Calculated properties

According to DFT-r2SCAN, MgHg3ZnTe5 (space group R3m) (-1.2% uniaxial strain along [11-20]) has an E(ε) − E(0) of 0.643 meV atom⁻¹ and a uniaxial normal stress (compression negative) of -0.510 GPa.
According to RPA@r2SCAN, ZnAl2SnO6 (space group R3) has a ΔEf of -2.57 eV atom⁻¹.
At the DFT-r2SCAN level, Al2Se3 (dialuminum triselenide) (space group Imm2) shows a Hill shear modulus of 21.55 GPa, a Young's modulus (Voigt–Reuss–Hill average) of 53.00 GPa, a Poisson's ratio νH in the Hill approximation of 0.230, a longitudinal wave speed cL in a polycrystal of 4.011 km s⁻¹ and a transverse acoustic velocity vT in polycrystalline form of 2.376 km s⁻¹.
According to DFT (LDA), CsK2I3 (space group P-3m1) has an ε∞ (isotropic average) of 2.909, a zero-frequency electronic refractive index (directional average) of 1.706, a signed birefringence (nε − nω) of 0.010 and a lowest ω_opt(Γ) (< 0 if imaginary) of 44.27 cm-1.
At the DFT-PBEsol level, Ga2Al2P3N (space group R3m) shows a volume per atom of 17.7 Å³/atom.
According to DD-RSH-CAM, CaSn2Te3 (space group P-3m1) has a calculated Eg of 0.84 eV.
According to mBJ, ZnTl2Cl2 (space group I4/mmm) (remark: doubtful) has a direction-averaged hole mass mh (harmonic mean) of 1.051 m0.
At the PET-OMAD-S (machine-learned potential) level, In4Al3P6Sb (space group Cm) (+1.5% shear, axes [001] and [010]) shows an E(ε) − E(0) of 0.640 meV atom⁻¹ and a tangential stress of 0.570 GPa.
At the rVV10 level, Sb8Te11S (space group Pm) shows a volume per atom of 34.5 Å³/atom.
At the PBEsol+D3(BJ) level, CsRbLi4BiSb (space group Pmm2) (at 8 GPa) shows a volume per atom of 22.0 Å³/atom.
According to DFT-r2SCAN, Hf2Sn (space group I4/mmm) has a density of states N(E) averaged over approximately EF ± 0.2 eV of 0.452 states/eV per atom, a Fermi-surface average of vF of 3.554 10⁵ m/s, a Hill shear modulus of 52.37 GPa, a Young's modulus (Voigt–Reuss–Hill average) of 137.3 GPa, a C11 of 156.5 GPa and a C12 of 129.5 GPa.
At the r2SCAN+D3(BJ) level, AgZn2AlS4 (space group I-42m) shows a volume per atom of 20.1 Å³/atom.
At the DFT-PBEsol level, Sc2HfSe4 (space group Cmmm) shows a lowest ω_opt(Γ) (< 0 if imaginary) of 70.83 cm-1, an e-ph coupling constant of 0.588 and an electron mean free path λ (300 K) of 3.523 nm.
At the r2SCAN0 level, CsHS (cesium bisulfide) (space group P2_1/m) (using the CsHSe cell parameters) shows a calculated Eg^dir of 4.983 eV.
In experiments on ZrC (Fm-3m), the formation enthalpy is -47.8 kcal/mol. According to DFT-HSE06, B1 zirconium(IV) carbide (remark: doubtful: it includes the strain energy of another functional's geometry) has a ΔEf of -1.01 eV atom⁻¹.
According to DFT-r2SCAN, Ba2Ag2PAs (space group Amm2) has an a of 8.972 angstrom, a b-axis lattice constant of 4.568 angstrom, a lattice parameter c of 7.911 angstrom, a D_calc of 6.108 g/cm³, a nearest-neighbor distance averaged over all atoms of 2.905 angstrom and an average distance from Ba to its 12 nearest neighbors of 3.462 angstrom.
According to WC, PtGe (platinum monogermanide) (space group P2_13) (remark: doubtful) has a density of states N(E) averaged over approximately EF ± 0.2 eV of 0.352 states/eV per atom.
At the DFT-r2SCAN level, ScGaCO (space group R-3m) (using the ScAlCO cell parameters) shows a nearest-neighbor distance averaged over all atoms of 2.027 angstrom and an average of the 4 shortest interatomic distances from the Ga site of 1.994 angstrom.
According to PET-OMat-S (machine-learned potential), SrAg3Ga (space group I4mm) has a ΔEf of -0.26 eV atom⁻¹.
According to GFN1-xTB (tight binding), Ti6N (space group P-31m) ((0001) in-plane biaxial strain of +1%) has a lowest ω_opt(Γ) (< 0 if imaginary) of 166.2 cm-1.
According to DFT (LDA), Hf2ZrS4Te2 (space group P3m1) (remark: doubtful: it includes the strain energy of another functional's geometry) has a ΔEf of -1.37 eV atom⁻¹.
At the DFT-PBEsol level, HfZr5Rh4Cu2 (space group I4mm) (+1.5% biaxial strain in the (110) plane) shows a density of states N(E) averaged over approximately EF ± 0.4 eV of 0.859 states/eV per atom, an E(ε) − E(0) of 2.245 meV atom⁻¹ and an average in-plane normal stress (+ tensile, − compressive) of 1.300 GPa.
At the DFT-PBEsol level, β-Ga2O3 (space group C2/m) (-2.4% uniaxial strain along [100], other dimensions held) shows an E(ε) − E(0) of 4.649 meV atom⁻¹ and a uniaxial normal stress (compression negative) of -5.414 GPa.
At the DFT-r2SCAN level, Rb3KI4 (space group Cmmm) ((001) in-plane biaxial strain of -2%) shows an E(ε) − E(0) of 2.586 meV atom⁻¹ and an average in-plane normal stress (+ tensile, − compressive) of -0.439 GPa.